Simulation summary

1. Mo4RuNb3 (P4/mmm): r2SCAN meta-GGA N(E) within ~0.2 eV of E_F 0.911 states/eV per atom
2. Zn2MgBa (Fm-3m): r²SCAN+D3(BJ) N(E) within ~0.2 eV of E_F 0.657 states/eV per atom, average electron speed at the Fermi level 4.208 10⁵ m/s
3. V2HfCN2 (I4mm): r²SCAN+D3(BJ)+SOC N(E) within ~0.2 eV of E_F 0.525 states/eV per atom
4. HfRu2B2 (I4/mmm): r²SCAN-L N(E) within ~0.2 eV of E_F 0.619 states/eV per atom
5. Al2AuTi3 (P4/mmm): optPBE-vdW N(E) within ~0.2 eV of E_F 0.966 states/eV per atom, polycrystalline shear modulus in the Voigt-Reuss-Hill approximation 58.82 GPa, Young's modulus (Voigt–Reuss–Hill average) 151.6 GPa, C11 169.2 GPa, C12 89.15 GPa, C13 96.51 GPa
6. ordered W0.5Mo0.5Al (Pm), constrained to the WMoNi2 lattice: rSCAN N(E) within ~0.2 eV of E_F 0.418 states/eV per atom
7. AlB2-type HfB2 (P6/mmm): r²SCAN+SOC N(E) within ~0.2 eV of E_F 0.096 states/eV per atom
8. D03 Mn3Si, under uniaxial strain of -2.4% in the [001] direction: r2SCAN meta-GGA N(E) within ~0.2 eV of E_F 0.453 states/eV per atom, average electron speed at the Fermi level 2.845 10⁵ m/s, degree of spin polarisation around E_F -88.84 %, largest on-site spin moment 1.643 Bohr magnetons; vs experiment: unstrained Mn3Si (DO3, Fm-3m): ordered moment 1.72 μB (for Mn, B site)